{"formula": "PtNi4Si10", "sg": "R-3m", "xc": "PBEsol", "calculated band gap [eV]": 0.00}